First-principles data

Crystal	Symmetry	System	Theory	Remark	Result
MnPdAs	P-62m, hexagonal	-	r²SCAN	-	distance between the nearest palladium and arsenic atoms 2.49 angstrom; distance between the nearest manganese and arsenic atoms 2.69 angstrom
MgHg2CdS4	I-42m, tetragonal	-	r2SCAN+SOC	The undoped crystal's own electrons and holes change the coefficient by 10 μV/K or more up to 10¹⁸ per cm³ at 900 K, and the second set's often at heavier doping and lower temperature too. Those values hang on the gap, and on giving electrons and holes the same relaxation time. r2SCAN usually makes a gap too narrow. HSE06 gives these bands a gap of 1.74 eV	intrinsic carrier conc. (T = 600 K) 4.4e+14 cm⁻³; intrinsic carrier conc. (T = 900 K) 3.7e+16 cm⁻³
chalcopyrite ZnSiP2	I-42d	at 300 K	r²SCAN	-	median phonon mean free path for heat conduction 520 nm; median heat-carrier speed 3.6 km/s; median relaxation time τ of the heat carriers 120 ps
AgNO2	Imm2, orthorhombic	-	r2SCAN+rVV10	-	pressure dependence ∂ν_i/∂P of the highest-frequency vibration 1.4 cm-1/GPa; Grüneisen parameter of the highest-frequency mode 0.04; minimum mode Grüneisen parameter γ_min (ω ≥ 50 cm-1) -0.8; bulk modulus 37 GPa